1. ordered K$_{0.5}$Na$_{0.5}$GaTi$_{2}$O$_{6}$(100) surface [C2/c]: r2SCAN+rVV10 semilocal ionisation energy 4.62 eV, semilocal electron affinity 1.02 eV
2. CoScCrO4 [Imma]: HSE calculated band gap 3.62 eV